Q: What does optB88-vdW give for ordered In0.5Ga0.5Br3 (C2)?
A: The lowest ω_opt(Γ) (< 0 if imaginary) is 57.12 cm^-1.